When Ga₂TeSe₄ [#87] is calculated with r2SCAN+rVV10, the mean Bader charge (Ga) is 1.06 e, the mean Bader charge (Te) is 0.46 e and the mean Bader charge (Se) is -0.65 e.